Calculated properties

monoclinic HfO2 (P21/c), Pd on Hf's site, charge -3, spin 1/2, about C1 symmetry, nucleus: O with 2 Hf at 1.95 to 2.02 Å and 1 Pd at 2.15 Å, 2.15 Å from the atom with the most spin by r2SCAN on HSE06 geometries → ¹⁷O C_Q -1.21 MHz, spin density integrated over the atom's Voronoi cell 0.059 electrons
α-quartz SiO2 (P3221), Pb on Si's site, charge -1, spin 1/2, about C1 symmetry, nucleus: O with 2 Si at 1.62 Å, 3.28 Å from the atom with the most spin by r2SCAN on HSE06 geometries → ¹⁷O C_Q -5.24 MHz, spin density integrated over the atom's Voronoi cell 0.016 electrons